Calculated properties

At the PET-MAD-S 1.6 (machine-learned potential) level, Ba2CdSe2F2 (P-4m2) shows a shear modulus (Hill average) of 25.00 GPa, a Young's modulus (Hill average) of 63.52 GPa, an elastic constant C11 of 89.44 GPa, an elastic constant C12 of 18.69 GPa, an elastic constant C13 of 35.01 GPa and an elastic constant C33 of 60.44 GPa.